At the LDA on r²SCAN+rVV10 geometries level, a freestanding (001)-oriented Hf0.5Zr0.5O2 thin film 2 cation layers thick, cut from the ferroelectric orthorhombic Pca2_1 phase (c-axis polarization, plane-by-plane Hf/Zr alternation, 1 extra F⁻ on the + surface and as many F in place of O on the − surface per 26 Å² cell) (remark: not checked against measurements) shows a parent-crystal ΔE vs. bulk monoclinic (P21/c) of 43.9 meV per cation.
According to r²SCAN on r²SCAN+rVV10 geometries, a freestanding (111)-oriented HfO2 thin film 5 cation layers thick, cut from the ferroelectric orthorhombic Pca2_1 phase (polar axis along c, 6 H2O adsorbed on each surface per 45 Å² cell) (remark: not checked against measurements) has a parent-crystal ΔE vs. bulk monoclinic (P21/c) of 61.7 meV per cation.
According to r²SCAN+rVV10, free-standing ZrO2(111) (cubic P-43m parent phase, thickness of 5 cation layers) (4 H2O(ads) per side per cell, cell area 45 Å²) (remark: not checked against measurements) has a parent-crystal ΔE vs. bulk monoclinic (P21/c) of 88.4 meV per cation.